We ran HISS on the (101) face of Nb4MoGe3 in I4/mcm (9.0 Å film) (remark: doubtful: it includes the strain energy of another functional's geometry) and found that its surface energy γ is 2.11 J m⁻². We ran PBEsol on the (0001) face of BaPb3 in R-3m (5.7 Å film) and found that its surface energy γ is 0.40 J m⁻². We ran PBEsol on the (10-10) face of Sr5Mg in R32 (6.0 Å film) and found that its surface energy γ is 0.38 J m⁻². We ran TM on the (110) face of ScPtAgIn in F-43m (11.6 Å film) (remark: doubtful: it includes the strain energy of another functional's geometry) and found that its surface energy γ is 1.45 J m⁻². We ran PET-MAD-S 1.6 (machine-learned potential) on the (001) face of Ti2BN in Cmcm (9.0 Å film) and found that its surface energy γ is 3.24 J m⁻². We ran r2SCAN on the (001) face of Zr3Al2O in P4132 (7.3 Å film) and found that its surface energy γ is 1.93 J m⁻². We ran r2SCAN+D3(BJ) on the (010) surface of PdCu5Zn6 in Cmmm (17.2 Å film) and found that its surface energy γ is 1.94 J m⁻². We ran r2SCAN on the (100) surface of PdAu2Al6 in Immm (8.5 Å film) and found that its surface energy γ is 1.38 J m⁻².